Task: estimate the HSE06 on r2SCAN geometries result for an O atom (bonded to 3 In; 3.49 Å from the defect) at interstitial H (charge -1; as H on metal; nearest metals Ga at 1.7 Å, Zn at 1.8 Å, Zn at 2.6 Å, In at 3.0 Å and Ga at 3.1 Å) in amorphous InGaZnO4 (cooled at 270 K/ps) (remark: such values missed their lab check; a learned potential made the glass; usually not the lowest form at this charge).
Answer: quadrupole coupling C_Q of ¹⁷O 4.52 MHz